| Crystal | Symmetry | Theory | Remark | Enthalpy of formation [eV/atom] |
|---|---|---|---|---|
| Sn<sub>5</sub>Ge<sub>3</sub>Si<sub>4</sub> | #156 | MACE-MPA-0 (machine-learned potential) | - | 0.10 |
| GaMn | #166 | DFT (PBEsol) | - | -0.12 |
| BaRuIrAs2 | I-4m2 | PET-MAD-S 1.6 (machine-learned potential) | - | -0.83 |
| Zn<sub>2</sub>Cu<sub>4</sub>SiGeSe<sub>6</sub>Te<sub>2</sub> | #6 | DFT (PBEsol) | - | -0.28 |
| Pb<sub>4</sub>MgS<sub>4</sub>Se | #44 | DFT (PBEsol) | - | -0.68 |
| AgLiTl<sub>2</sub>IBrCl<sub>2</sub> | #25 | MACE-MPA-0 (machine-learned potential) | - | -1.02 |
| AgCu<sub>3</sub>Ge<sub>2</sub>S<sub>6</sub> | #1 | r2SCAN meta-GGA | - | -0.38 |
| Al<sub>5</sub>CoRu<sub>4</sub> | #123 | N12 | - | -0.66 |
| Cd<sub>4</sub>O<sub>2</sub>TeSe | #82 | r2SCAN meta-GGA | - | -0.85 |
| Nb3Au | Pm-3n | DFT (PBEsol) | - | -0.13 |
| InScLuF<sub>7</sub> | #71 | N12 | doubtful: it includes the strain energy of another functional's geometry | -3.58 |
| Al<sub>2</sub>Au<sub>2</sub>YSr | #31 | r2SCAN+rVV10 | doubtful: it includes the strain energy of another functional's geometry | -0.74 |
| TaNbN2 | P-3m1 | DFT-LDA | doubtful: it includes the strain energy of another functional's geometry | -1.42 |
| SnZn<sub>5</sub>Sc<sub>6</sub> | #65 | HSE06 hybrid DFT | doubtful: it includes the strain energy of another functional's geometry | -0.45 |
| ZrHfCSi | #123 | optB86b-vdW | doubtful: it includes the strain energy of another functional's geometry | -0.45 |
| TiV7O16 | P1 | BEEF-vdW | doubtful: it includes the strain energy of another functional's geometry | -2.43 |